DFT results

Compound	Symmetry	System	Theory	Result
orthorhombic CuCo2Ge2	Pmma	-	DFT (r2SCAN)	net magnetization 0.16 μB per atom
tetragonal PbGeSn2S2Se2	P4/mmm	2:2 superlattice	DFT-PBE	cell volume per atom 26.1 A^3/atom